Calculated properties

YScN2 (C2/m, #12), constrained to the ScInN2 lattice | PBEsol | ⟨dNN⟩ 2.222 angstrom | mean Y-site bond distance (CN = 6) 2.321 angstrom
MnVHf (Imma, #74), under uniaxial strain of +2% in the [001] direction, other dimensions fixed | PBE | ⟨dNN⟩ 2.674 angstrom | minimum distance from Hf to its nearest neighbors 2.961 angstrom | longest Hf bond length in the first coordination shell 3.116 angstrom
BiNiY (F-43m, #216), constrained to the YPtBi lattice | PBEsol | ⟨dNN⟩ 2.879 angstrom | mean Ni-site bond distance (CN = 8) 2.879 angstrom
InSb2P3 (Imm2, #44), constrained to the InAl2P3 lattice | PBEsol | ⟨dNN⟩ 2.403 angstrom | mean Sb-site bond distance (CN = 4) 2.713 angstrom